* Al2Ga3InAs6 [#8]: DFT-r2SCAN lowest optical-branch frequency at the BZ center (negative for an imaginary mode) 48.59 cm^-1
* In5RhLa [#123]: SevenNet-l3i5 (machine-learned potential) E_form -0.49 eV/atom
* Cu2Mg2Ba3As4 [#164]: WC E_form -0.88 eV/atom
* Al3CoTi2 [#123], using the Mn2CoAl3 cell parameters: WC density of states within about 0.2 eV of the Fermi energy 0.745 states/eV per atom
* Li2NaF3 [#71]: AM05 V/N 10.3 Å³/atom
* Al2Cu2STe3 [#5]: DFT-PBEsol V/N 24.4 Å³/atom
* CuCeOTe [#129]: DFT-PBEsol E_form -1.76 eV/atom
* AlAgTeSe [#6]: DFT-HSE06 (remark: doubtful: it includes the strain energy of another functional's geometry) ΔH_mix relative to AgAlTe2 (Pmn21) and AgAlSe2 (Pmn21) 16.32 meV/atom
* Sc3CaN [#221]: SCAN density of states within about 0.2 eV of the Fermi energy 1.343 states/eV per atom
* ordered Ga0.625Al0.375As [#160]: DFT-PBEsol (remark: without LO-TO splitting) highest Γ-point phonon frequency 377 cm^-1
* Al5As2P3 [R3m], +0.75% biaxial strain in the (0001) plane: DD-r²SCANH computed E_g^dir 3.293 eV
* AlBi2Ca2BO8 [#8]: DFT-r2SCAN mass density 5.601 g cm⁻³, mean nearest-neighbour (NN) spacing 1.779 Å, a 10.18 Å, lattice constant b 5.284 Å, lattice parameter c 8.033 Å, β (conventional cell) 114.4 degrees
* Zn3CoTe4 [#111]: HISS (remark: doubtful) electron effective mass 1.66 m₀
* PtPd5 [P-6m2]: r²SCAN-L computed band gap 0.00 eV
* ordered Mg0.5Cd0.5S [#160], -1.5% biaxial strain parallel to (0001): DFT-PBEsol V/N 23.3 Å³/atom
* RbTaO3 [Cmmm]: SevenNet-0+D3(BJ) (machine-learned potential) lowest optical-branch frequency at the BZ center (negative for an imaginary mode) 43.48 cm^-1
* Be3CdTe4 [P-43m]: AM05 V/N 25.0 Å³/atom
* Hg4SSeTe2 [#121]: PET-OMAD-S (machine-learned potential) E_form -0.15 eV/atom
* Nb3Sb [#223]: DFT-HSE06 density of states within about 0.2 eV of the Fermi energy 0.289 states/eV per atom
* NbHfCo4Si4 [#65], +0.8% [100] uniaxial strain: DFT-HSE06 lowest optical-branch frequency at the BZ center (negative for an imaginary mode) 123.0 cm^-1
* BiSb3S4Te2 [#8], +2% [010] uniaxial strain: r²SCAN+D3(BJ) a 19.17 Å, lattice constant b 4.132 Å, lattice parameter c 7.050 Å, mass density 5.746 g cm⁻³, mean nearest-neighbour (NN) spacing 2.762 Å, shortest Bi nearest-neighbour distance 2.824 Å
* zinc-blende HgS, +2% biaxial strain parallel to (001): WC E_strained − E_unstrained 2.726 meV/atom, avg. in-plane stress (+ = tension) 0.879 GPa
* Al2TeSe4 [I4/m], -3% uniaxial strain along [110], other dimensions held: DFT-PBEsol (remark: without LO-TO splitting) highest Γ-point phonon frequency 403 cm^-1
* MgY2HfO6 [R3]: r²SCAN+rVV10 (remark: doubtful) directional harmonic mean hole mass ⟨1/m_h*⟩⁻¹ 1.480 m₀